First-principles data

CuAlSnSe4 (space group I-4), Co on Sn's site, in the growth that favours it most by r2SCAN+rVV10 with HSE06 band edges -> formation energy in the +1 charge state with the Fermi level at the valence band maximum 1.20 eV, formation energy in the 0 charge state with the Fermi level at the valence band maximum 1.45 eV, formation energy in the -1 charge state with the Fermi level at the valence band maximum 1.97 eV, formation energy in the -2 charge state with the Fermi level at the valence band maximum 3.18 eV, formation energy in the -3 charge state with the Fermi level at the valence band maximum 5.47 eV